Computed values

* amorphous InGaZnO4, O atom (bonded to 3 In and 1 Zn; 2.75 Å from the defect) at an O vacancy holding two H (charge 0; as two H on metals; the missing O was bonded to 3 In and 1 Ga; nearest metals Ga at 1.7 Å, In at 2.1 Å, In at 2.3 Å, In at 2.6 Å and Zn at 3.4 Å): r²SCAN (remark: not checked against measurements; a learned potential made the glass; with the core hole its sign may differ) initial-state O 1s core-level binding energy shift relative to the O average in the defect-free film -0.21 eV, initial-state chemical shift of the O 1s XPS binding energy from the same atom's defect-free value 0.30 eV
* amorphous oxide with a metal composition of In:Ga:Zn = 3:1:1, O atom (of a hydroxyl; neighbours Zn at 2.12 Å (which has 4 O), In at 2.22 Å (6 O), In at 2.23 Å (5 O); H at 0.975 Å; 0.97 Å from the defect) at interstitial H (charge +1; as a hydroxyl; nearest metals In at 2.5 Å, Zn at 2.6 Å, In at 2.8 Å, In at 2.8 Å and Zn at 2.8 Å): r²SCAN (remark: not checked against measurements; a learned potential made the glass; includes a lasting rearrangement of the glass; without the cell's charged background, about 0.2 eV higher per unit of positive charge; with the core hole its sign may differ) initial-state O 1s core-level binding energy shift relative to the O average in the defect-free film 0.96 eV, initial-state chemical shift of the O 1s XPS binding energy from the same atom's defect-free value 1.50 eV
* amorphous oxide with a metal composition of In:Ga:Zn = 2:2:1, O atom (bonded to 1 In and 2 Zn; 3.29 Å from the defect) at interstitial H (charge -1; as H on metal; nearest metals Zn at 1.6 Å, In at 2.1 Å, Ga at 2.7 Å, In at 2.8 Å and In at 3.3 Å): r²SCAN (remark: not checked against measurements; a learned potential made the glass; usually not the lowest form at this charge; includes a lasting rearrangement of the glass; without the cell's charged background, about 0.2 eV higher per unit of positive charge; with the core hole its sign may differ) initial-state O 1s core-level binding energy shift relative to the O average in the defect-free film -0.84 eV, initial-state chemical shift of the O 1s XPS binding energy from the same atom's defect-free value 0.18 eV
* amorphous oxide with a metal composition of In:Ga:Zn = 4:2:3, O atom (neighbours In at 2.01 Å (which has 5 O), In at 2.12 Å (6 O), In at 2.20 Å (5 O); 2.64 Å from the defect) at an O vacancy holding one H (charge -1; as H on metal; the missing O was bonded to 2 In and 1 Ga; nearest metals In at 1.9 Å, In at 2.1 Å, Ga at 2.9 Å, In at 3.1 Å and Ga at 3.2 Å): r²SCAN (remark: not checked against measurements; a learned potential made the glass; it may ionize in a larger cell; metals trap two of the electrons, and in HSE06 such forms are almost never as stable as charge +1; includes a lasting rearrangement of the glass; without the cell's charged background, about 0.2 eV higher per unit of positive charge; with the core hole its sign may differ) initial-state O 1s core-level binding energy shift relative to the O average in the defect-free film -0.54 eV, initial-state chemical shift of the O 1s XPS binding energy from the same atom's defect-free value -0.80 eV
* amorphous oxide with a metal composition of In:Ga:Zn = 2:1:1, O atom (bonded to 3 In and 1 Zn; 3.50 Å from the defect) (the lower in shift of 2 such) at an O vacancy (charge 0; the missing O was bonded to 2 In and 1 Ga; nearest metals Ga at 1.6 Å, In at 1.7 Å, In at 2.2 Å, Zn at 3.8 Å and In at 3.9 Å): r²SCAN (remark: not checked against measurements; a learned potential made the glass; with the core hole its sign may differ) initial-state O 1s core-level binding energy shift relative to the O average in the defect-free film 0.10 eV, initial-state chemical shift of the O 1s XPS binding energy from the same atom's defect-free value -0.16 eV
* amorphous oxide with a metal composition of In:Ga:Zn = 1:2:1, O atom (bonded to 2 In and 2 Zn; 3.78 Å from the defect) at an O vacancy holding two H (charge +2; as one H on metal and a hydroxyl; the missing O was bonded to 1 In, 2 Ga and 1 Zn; nearest metals Zn at 1.8 Å, In at 2.0 Å, Ga at 2.4 Å, Ga at 2.8 Å and Ga at 3.2 Å): r²SCAN (remark: not checked against measurements; a learned potential made the glass; includes a lasting rearrangement of the glass; without the cell's charged background, about 0.2 eV higher per unit of positive charge; with the core hole its sign may differ) initial-state O 1s core-level binding energy shift relative to the O average in the defect-free film 0.23 eV, initial-state chemical shift of the O 1s XPS binding energy from the same atom's defect-free value 0.17 eV
* amorphous oxide of In and Ga in the atomic ratio 1:1, O atom (bonded to 3 Ga; 2.50 Å from the defect) at an O vacancy holding one H (charge +1; as H on metal; the missing O was bonded to 1 In and 2 Ga; nearest metals Ga at 1.8 Å, In at 2.0 Å, Ga at 2.7 Å, Ga at 3.0 Å and In at 3.2 Å): r²SCAN (remark: not checked against measurements; a learned potential made the glass; without the cell's charged background, about 0.2 eV higher per unit of positive charge; with the core hole its sign may differ) initial-state O 1s core-level binding energy shift relative to the O average in the defect-free film -0.09 eV, initial-state chemical shift of the O 1s XPS binding energy from the same atom's defect-free value 0.15 eV
* amorphous oxide with a metal composition of In:Ga:Zn = 1:1:2, O atom (bonded to 1 In and 3 Zn; 3.28 Å from the defect) at an O vacancy (charge 0; the missing O was bonded to 2 In and 2 Zn; nearest metals Zn at 1.7 Å, In at 2.0 Å, In at 2.1 Å, Zn at 2.4 Å and In at 3.2 Å): r²SCAN (remark: not checked against measurements; a learned potential made the glass; with the core hole its sign may differ) initial-state O 1s core-level binding energy shift relative to the O average in the defect-free film 0.42 eV, initial-state chemical shift of the O 1s XPS binding energy from the same atom's defect-free value 0.09 eV
* amorphous oxide of In and Zn in the atomic ratio 1:3, O atom (bonded to 1 In and 3 Zn; 3.83 Å from the defect) at interstitial H (charge -1; as a hydroxyl; nearest metals Zn at 2.2 Å, Zn at 2.4 Å, Zn at 2.4 Å, Zn at 2.4 Å and Zn at 2.4 Å): r²SCAN (remark: not checked against measurements; a learned potential made the glass; it may ionize in a larger cell; metals trap two of the electrons, and in HSE06 such forms are almost never as stable as charge +1; without the cell's charged background, about 0.2 eV higher per unit of positive charge; with the core hole its sign may differ) initial-state O 1s core-level binding energy shift relative to the O average in the defect-free film 0.04 eV, initial-state chemical shift of the O 1s XPS binding energy from the same atom's defect-free value 0.00 eV
* amorphous oxide with a metal composition of In:Ga:Zn = 10:1:1, O atom (neighbours In at 2.11 Å (which has 6 O), In at 2.13 Å (4 O), In at 2.18 Å (6 O), In at 2.26 Å (5 O); 2.7 Å from the defect) at an O vacancy holding two H (charge 0; as two H on metals; the missing O was bonded to 4 In; nearest metals In at 2.1 Å, In at 2.2 Å, In at 2.3 Å, In at 2.3 Å and In at 3.4 Å): r²SCAN (remark: not checked against measurements; a learned potential made the glass; with the core hole its sign may differ) initial-state O 1s core-level binding energy shift relative to the O average in the defect-free film 0.17 eV, initial-state chemical shift of the O 1s XPS binding energy from the same atom's defect-free value 0.32 eV
* amorphous-phase In2O3, O atom (bonded to 3 In; 3.67 Å from the defect) at interstitial H (charge +1; as a hydroxyl; nearest metals In at 2.7 Å, In at 2.7 Å, In at 2.8 Å, In at 3.1 Å and In at 3.3 Å): r²SCAN (remark: not checked against measurements; a learned potential made the glass; includes a lasting rearrangement of the glass; without the cell's charged background, about 0.2 eV higher per unit of positive charge; with the core hole its sign may differ) initial-state O 1s core-level binding energy shift relative to the O average in the defect-free film -0.24 eV, initial-state chemical shift of the O 1s XPS binding energy from the same atom's defect-free value -0.47 eV
* amorphous oxide with a metal composition of In:Ga:Zn = 1:3:2, O atom (bonded to 1 In, 1 Ga and 1 Zn; 3.40 Å from the defect) at interstitial H (charge -1; as a hydroxyl; nearest metals Zn at 2.4 Å, Zn at 2.5 Å, Ga at 2.5 Å, Zn at 2.8 Å and In at 3.1 Å): r²SCAN (remark: not checked against measurements; a learned potential made the glass; metals trap two of the electrons, and in HSE06 such forms are almost never as stable as charge +1; includes a lasting rearrangement of the glass; without the cell's charged background, about 0.2 eV higher per unit of positive charge; with the core hole its sign may differ) initial-state O 1s core-level binding energy shift relative to the O average in the defect-free film -0.21 eV, initial-state chemical shift of the O 1s XPS binding energy from the same atom's defect-free value -0.08 eV